DFT results

monoclinic Al2Ni (C2/m), (100) biaxial strain, ε = -0.75%; r2SCAN; DOS within ~0.2 eV of EF 0.385 states/eV per atom; elastic strain energy 1.350 meV atom⁻¹; mean biaxial stress (tension positive) -1.997 GPa
NiAs-type BeTe (P63/mmc), at 5 GPa; SCAN; DOS within ~0.2 eV of EF 0.148 states/eV per atom